ordered Ga$_{0.25}$Al$_{0.75}$N (Pm), C substituting for N (C$_{\mathrm{N}}$), Wyck. 1a, frac. coords. 0.39 0 1.0 / DFT-HSE06 / (0/1−) acceptor level above the valence band: 1.48 eV / (0/1−) acceptor level below the conduction band: 3.45 eV
Ag$_{6}$AuIn$_{2}$ (C2/m) / DFT-r2SCAN / principal component of the electric field gradient at the gold site: -7.99 ×10²¹ V/m² / gold electric field gradient (EFG) asymmetry parameter: 0.19 / Au quadrupolar coupling constant C$_{Q}$ (absolute value): 106 MHz / highest Au NQR frequency: 53.2 MHz
CdAl$_{2}$SeS$_{3}$ (P1) / DFT-r2SCAN / one-dimensional r.m.s. amplitude of vibration of cadmium atoms at 0 K: 0.046 Å / one-dimensional r.m.s. amplitude of vibration of aluminum atoms at 0 K: 0.052 Å / one-dimensional r.m.s. amplitude of vibration of selenium atoms at 0 K: 0.044 Å / one-dimensional r.m.s. amplitude of vibration of sulfur atoms at 0 K: 0.054 Å
θ-Al2O3 (C2/m), Si on Al's site next to a vacancy of O / DFT-HSE06 / complex binding energy (Si$_{\mathrm{Al}}^{1+}$ + V$_{\mathrm{O}}^{0}$ → (Si$_{\mathrm{Al}}$-V$_{\mathrm{O}}$)$^{1+}$, isolated defects minus complex): 0.40 eV / complex binding energy (Si$_{\mathrm{Al}}^{0}$ + V$_{\mathrm{O}}^{0}$ → (Si$_{\mathrm{Al}}$-V$_{\mathrm{O}}$)$^{0}$, isolated defects minus complex): 1.16 eV / complex binding energy (Si$_{\mathrm{Al}}^{1-}$ + V$_{\mathrm{O}}^{0}$ → (Si$_{\mathrm{Al}}$-V$_{\mathrm{O}}$)$^{1-}$, isolated defects minus complex): 1.27 eV
BaCoIrGe$_{2}$ (I-4m2) / DFT-r2SCAN / principal component of the electric field gradient at the iridium site: 10.3 ×10²¹ V/m² / iridium electric field gradient (EFG) asymmetry parameter: 0.09 / Ir quadrupolar coupling constant C$_{Q}$ (absolute value): 204 MHz / highest Ir NQR frequency: 102 MHz
ZrMnSb$_{2}$ (C2/m) / DFT-r2SCAN / θ$_{CW}$: -144 K
RuOsTe$_{4}$ (P2/m), osmium-189 Mössbauer spectra / DFT-r2SCAN / Os quadrupole interaction eQV_zz: -8.07 mm/s / principal component of the electric field gradient at the osmium site: -11.3 ×10²¹ V/m² / osmium electric field gradient (EFG) asymmetry parameter: 0.52
Na2ZnB6O11 (C2/c), at 300 K / DFT-r2SCAN / single-grain lattice thermal conductivity κ$_{l}$ (a axis, 100 nm grain): 0.99 W/(m·K)